Calculated properties

We ran r²SCAN+rVV10 on CdCaS2 (R-3m) and found that its magnetic moment is 0.0 μB/atom.

When MoLiRb2Cl6 (R3) is calculated with PBEsol+U (remark: without LO-TO splitting), the top zone-centre optical mode is 375 cm⁻¹.

We ran r2SCAN on Co3Ce2Si5 (Ibam) and found that its volume is 15 Å³/atom.

When Fe2ThP2 (I4/mmm) is calculated with r²SCAN+rVV10, the volume is 15 Å³/atom.

When Na2C3O6 (C2/m) is calculated with HSE06, the calculated Eg (direct) is 5.11 eV and the ρ is 1.71 g/cm3.

We ran r2SCAN on TiAl2MgN4 (P-3m1) and found that its E_f is -1.4 eV/atom.

When InCu5Ti2 (P4/mmm) is calculated with r2SCAN, the modulus of rigidity (G) is 34 GPa and the elastic modulus (E) is 95 GPa.

We ran r2SCAN on VMn5N4 (Cmmm) and found that its calculated VBM–CBM gap is 0.0 eV.